According to GGA-PBEsol, tetragonal ordered Ta0.5Nb0.5Ru3 [P4/mmm] (+1.5% uniaxial strain along [100]) has a calculated band gap of 0.00 eV.
At the HSE06@PBE level, tetragonal SiO2 [I-42d] (at 8 GPa) shows a calculated band gap of 8.29 eV. Experimentally, SiO2 (quartz, P3121) at ambient pressure has a band gap of 9.0 eV (approximate).